* diamond cubic Si (Fd-3m), vacancy of Si next to interstitial O, charge -1, spin 1/2, about C2v symmetry, nucleus: Si with 4 Si at 2.36 to 2.37 Å, 6.08 Å from the atom with the most spin, mean of 2 alike: DD-PBE0 on HSE06 geometries net spin on the atom (in its Voronoi cell) 0.013 electrons